DFT results

Q: What does rev-vdW-DF2 give for the reaction Al(C2H5)(Cp)* → Al(C2H5)* + (Cp)* on Al-terminated θ-CuAl2(001) (remark: the saddle has no imaginary mode on a rigid slab)?
A: The stretched Al-C bond length in the TS geometry (bond breaking) is 2.83 Å and the change in forward activation energy on including zero-point energy is 0.00 eV.

Task: estimate the rev-vdW-DF2 result for Al(CH3)3I(ads) → Al(CH3)2I(ads) + CH3(ads) on Cu(111).
Answer: stretched Al-C bond length in the TS geometry (bond breaking) 3.35 Å, imaginary frequency of the transition state (magnitude, rigid slab) 28 cm⁻¹, q_Bader(ads) at the TS -0.26 e and change in forward activation energy on including zero-point energy 0.01 eV

Q: What does rev-vdW-DF2 give for the reaction Al(CH3CH(CH2)CH3)2(acac)* → Al(CH3CH(CH2)CH3)(acac)* + CH3CH(CH2)CH3* on Al-terminated RuAl(100) (acac: acetylacetonate)?
A: The stretched Al-C bond length in the TS geometry (bond breaking) is 2.18 Å, the imaginary frequency of the transition state (magnitude, rigid slab) is 37 cm⁻¹, the q_Bader(ads) at the TS is -2.00 e and the change in forward activation energy on including zero-point energy is 0.00 eV.

Q: What does rev-vdW-DF2 give for the elementary step Al(N(CH3)2)2(C5H5)* → Al(N(CH3)2)2* + C5H5* over RhAl(110) with mixed Al/Rh termination (remark: an earlier saddle may be higher)?
A: The stretched Al-C bond length in the TS geometry (bond breaking) is 3.31 Å, the imaginary frequency of the transition state (magnitude, rigid slab) is 99 cm⁻¹, the q_Bader(ads) at the TS is -0.02 e and the change in forward activation energy on including zero-point energy is -0.06 eV.

Q: What does rev-vdW-DF2 give for AlH(CH3)2Cl* + Ti(CH3)Cl2* -> Ti(CH3)2Cl2* + AlH(CH3)Cl* on Al-terminated Al3Ti (110)?
A: The stretched Al-C bond length in the TS geometry (bond breaking) is 2.20 Å, the d_TS(C-Ti), forming bond is 3.08 Å, the imaginary frequency of the transition state (magnitude, rigid slab) is 113 cm⁻¹, the q_Bader(ads) at the TS is -2.61 e and the change in forward activation energy on including zero-point energy is -0.01 eV.

Task: estimate the rev-vdW-DF2 result for Al(Me-amd)(CH3)2* → Al(Me-amd)(CH3)* + CH3* on the Al/Ni-terminated NiAl(110) surface (Me-amd: N,N'-dimethylacetamidinate).
Answer: stretched Al-C bond length in the TS geometry (bond breaking) 2.40 Å, imaginary frequency of the transition state (magnitude, rigid slab) 64 cm⁻¹, q_Bader(ads) at the TS -0.30 e and change in forward activation energy on including zero-point energy -0.04 eV

Task: estimate the rev-vdW-DF2 result for breakdown of AlH(CH3)Cl already adsorbed on Al/Ir-terminated IrAl(110) into AlHCl* and CH3*.
Answer: stretched Al-C bond length in the TS geometry (bond breaking) 2.72 Å, imaginary frequency of the transition state (magnitude, rigid slab) 178 cm⁻¹, q_Bader(ads) at the TS 0.37 e and change in forward activation energy on including zero-point energy -0.04 eV

Q: What does rev-vdW-DF2 give for the reaction Al(CH3CH(CH2)CH3)2(EtCp)* → Al(CH3CH(CH2)CH3)2* + (EtCp)* on Al/Co-terminated CoAl(110)?
A: The stretched Al-C bond length in the TS geometry (bond breaking) is 2.66 Å, the imaginary frequency of the transition state (magnitude, rigid slab) is 45 cm⁻¹, the q_Bader(ads) at the TS is -0.67 e and the change in forward activation energy on including zero-point energy is 0.03 eV.

Q: What does rev-vdW-DF2 give for breakdown of AlH(CH3)Cl already adsorbed on Al/Sc-terminated Al3Sc(111) into AlHCl* and CH3*?
A: The stretched Al-C bond length in the TS geometry (bond breaking) is 2.40 Å, the imaginary frequency of the transition state (magnitude, rigid slab) is 205 cm⁻¹, the q_Bader(ads) at the TS is -1.06 e and the change in forward activation energy on including zero-point energy is -0.03 eV.

Task: estimate the rev-vdW-DF2 result for Al(CH3)F(ads) → AlF(ads) + CH3(ads) on Mo(321).
Answer: stretched Al-C bond length in the TS geometry (bond breaking) 2.36 Å, imaginary frequency of the transition state (magnitude, rigid slab) 78 cm⁻¹, q_Bader(ads) at the TS 0.00 e and change in forward activation energy on including zero-point energy -0.02 eV

Task: estimate the rev-vdW-DF2 result for the reaction Al(C2H5)3Cl* + TiCl3* → Al(C2H5)2Cl* + Ti(C2H5)Cl3* on Al-terminated γ-TiAl(110) (remark: the barrier may be too low, as DFT didn't follow the whole path).
Answer: stretched Al-C bond length in the TS geometry (bond breaking) 2.18 Å, d_TS(C-Ti), forming bond 3.51 Å, imaginary frequency of the transition state (magnitude, rigid slab) 252 cm⁻¹, q_Bader(ads) at the TS -1.92 e and change in forward activation energy on including zero-point energy -0.01 eV

Q: What does rev-vdW-DF2 give for the reaction Al(CH3)3* → Al(CH3)2* + CH3* on Ru(0001) precovered with 5.9 CH3 per nm² (1.02 nm² cell) (remark: the layer rearranges into a higher form than its reference, and a lower one may exist)?
A: The stretched Al-C bond length in the TS geometry (bond breaking) is 3.44 Å, the imaginary frequency of the transition state (magnitude, rigid slab) is 69 cm⁻¹, the q_Bader(ads) at the TS is 0.31 e and the change in forward activation energy on including zero-point energy is -0.07 eV.

Task: estimate the rev-vdW-DF2 result for the reaction Al(CH3)2ClF* → Al(CH3)ClF* + CH3* on Al-terminated Al3Ta(110).
Answer: stretched Al-C bond length in the TS geometry (bond breaking) 2.26 Å, imaginary frequency of the transition state (magnitude, rigid slab) 44 cm⁻¹, q_Bader(ads) at the TS -1.09 e and change in forward activation energy on including zero-point energy 0.00 eV

Q: What does rev-vdW-DF2 give for the reaction Al(Me-amd)(CH3)2* → Al(Me-amd)(CH3)* + CH3* on Ni(111) (Me-amd: N,N'-dimethylacetamidinate)?
A: The stretched Al-C bond length in the TS geometry (bond breaking) is 2.48 Å, the imaginary frequency of the transition state (magnitude, rigid slab) is 72 cm⁻¹, the q_Bader(ads) at the TS is 0.39 e and the change in forward activation energy on including zero-point energy is -0.03 eV.